Calculated properties

Crystal & Case & Functional & Remark & Average length of the bonds undergoing the stretching vibration [Å] \\
\hline
hydroxylated (101) face of α-cristobalite SiO$_2$ with 4.9 OH nm⁻² present as single silanols & band of the O-H stretch of weakly hydrogen-bonded OH bonded to Ru and Si (one mode per cell) at the reacting site after the step O-Ru(EtCp)* + N2H4 → O-Ru(NHNH2)* + EtCpH (earlier: Ru(EtCp)(dmpd) binds at O-H and loses dmpd as Hdmpd; dmpd = 2,4-dimethylpentadienyl), supercell cross-section 1.6 nm² & GGA-PBEsol & the product may have lower forms & 0.992 \\